We ran r2SCAN on CaGeN$_2$ (space group Pca2$_1$, orthorhombic) and found that its shear modulus is 79 GPa and its Young's modulus is 199 GPa.
We ran r2SCAN+rVV10 on Ge(SeO$_3$)$_2$ (space group P$\bar{3}$, trigonal) and found that its shear modulus is 28 GPa and its Young's modulus is 67 GPa.
We ran r2SCAN on La$_3$Al$_2$I$_4$ (space group P$\bar{3}$m1, trigonal) and found that its shear modulus is 11 GPa and its Young's modulus is 26 GPa.
We ran r2SCAN+rVV10 on C$_{12}$H$_9$BNF$_5$ (space group P1, triclinic) and found that its shear modulus is 3 GPa and its Young's modulus is 9 GPa.
When ReRuB$_4$ (space group P$\bar{6}$m2, hexagonal) is calculated with r2SCAN, the shear modulus is 252 GPa and the Young's modulus is 605 GPa.
When SbAsO$_4$ (space group P2$_1$/m, monoclinic) is calculated with r2SCAN+rVV10, the shear modulus is 22 GPa and the Young's modulus is 55 GPa.
When PdSi$_4$O$_9$N$_2$ (space group P$\bar{1}$, triclinic) is calculated with r2SCAN+rVV10, the shear modulus is 30 GPa and the Young's modulus is 70 GPa.
We ran r2SCAN+rVV10 on Mg$_4$Se$_3$S (space group R3m, rhombohedral) and found that its shear modulus is 18 GPa and its Young's modulus is 48 GPa.